W (No. 223) (A15 phase, pure shear stress on the (001) plane in the [110] direction) was studied in r²SCAN (remark: the structure may change to another form before the highest stress; past the first instability in r2SCAN), where its shortest W–W bond length at peak stress among bonds present in the unstrained crystal equals 2.51 Å and its largest separation of initially neighboring tungsten atoms at the highest stress reached equals 3.31 Å.
W at the Σ3 (112)[1-10] symmetric tilt grain boundary in fcc Cu (substituting for Cu, 6.39 solute atoms per nm²) was studied in r²SCAN, where its smallest distance between two W atoms equals 2.53 Å, its nearest-neighbor W-Cu distance (shortest) equals 2.60 Å, its tungsten solute charge by Bader partitioning equals 0.44 e and its GB expansion along the plane normal, referenced to the clean GB equals 0.17 Å.